| formula | system | functional | remark | result |
|---|---|---|---|---|
| Al vacancy on Au-terminated fluorite AuAl2(100) | bulk-truncated surface, most stable termination | r²SCAN | not checked against measurements; its lowest form is 2 × Al vacancy plus Al adatom; a lower form of the defect may exist; this ideal face wouldn't be stable in equilibrium | Vineyard attempt frequency 1.7 THz; magnitude of the saddle's imaginary frequency 2.6 THz |
| isolated Cu adatom at the B-type step (triangular microfacet) on Rh(111) | - | RPBE | - | energy at the step's foot relative to the terrace -0.533 eV |
| wurtzite-type GaN(0001) capacitor with O-terminated IrO₂(101) electrodes at zero bias | 8 cation layers, rutile IrO₂ strained to match the film, single-domain state | spin-polarized r2SCAN+rVV10 on geometries relaxed without spin | the same calculation in HSE06 missed its lab check; the electrode is strained by up to 5.6%; an interface reacted; in GaN, electron barriers came out too high and hole barriers too low | electron barrier (interface that the polarization points away from) 0.82 eV; electron barrier (interface that the polarization points toward) 1.45 eV; hole barrier (interface that the polarization points away from) 1.50 eV; hole barrier (interface that the polarization points toward) 0.87 eV |
| first intermediate in the aqueous cleavage of the Si-N bond of Si(OH)3-NHSiH3 (a cluster model of silicon nitride) by acid hydrolysis with H3O⁺ | 3 further explicit waters, etchant at 1 mol/L, associative path; at this point: adduct | ωB97M-V/SMD//B3LYP-D4 | - | Si-N Wiberg bond order (bond to the leaving group) 0.44; intrinsic atomic orbital charge on the central Si 1.86 e; intrinsic atomic orbital charge on the leaving N -0.94 e |